First-principles data

We ran DFT-PBE on neutral antisite Mo on the P sublattice (Mo_P) in MoNiP2 (P63/mmc, No. 194) (32-atom cell, μ_i = μ_i(pure element)) (remark: doubtful: it includes the strain energy of another functional's geometry) and found that its formation energy is 4.14 eV.

When a dhcp cobalt(0001) slab (P63/mmc, No. 194) (t_film = 18.2 Å) is calculated with rVV10 (remark: doubtful: it includes the strain energy of another functional's geometry), the γ_surf is 2.33 J m⁻². As measured, Co (Fm-3m) has a mean surface energy of 2.282 J/m² (high temperature, near melting point).

When CrTi2N3 (I4/mmm, No. 139) is calculated with DFT-PBE, the a-axis length is 2.987 Å, the lattice parameter c is 12.57 Å, the D_calc is 5.617 g cm⁻³, the mean distance to the closest neighbouring atom is 2.049 Å and the closest atom–atom distance is 2.011 Å.

We ran DFT-PBEsol on ordered Si0.75Ge0.25 (P-4m2, No. 115) (remark: doubtful) and found that its enthalpy of mixing ΔH_mix with respect to pure Fd-3m germanium and Fd-3m silicon is 14.03 meV/atom.

When ordered ZnTe0.75S0.25 (P-43m, No. 215) is calculated with DFT-PBEsol, the maximum phonon frequency at Γ (simulation cell) is 260.9 cm⁻¹ and the enthalpy of mixing ΔH_mix from the F-43m end members ZnTe and ZnS is 42.97 meV/atom.

We ran WC on P substituting for C in Si3C (P-4m2) (1 in 8) (remark: doubtful: it includes the strain energy of another functional's geometry) and found that its energy of substitution is -1.19 eV.

We ran PET-OMAD-S (machine-learned potential) on tantalum arsenide (I41md, No. 109) and found that its volume per atom is 17.1 Å3/atom.

We ran DFT-PBEsol on a neutral Li vacancy (V_Li) (6-fold site) in WZrLi2O6 (R3, No. 146) (supercell of 40 atoms) and found that its net spin magnetisation per cell is 0.999 μB and its largest single-site spin moment (m_max) is 0.089 μB.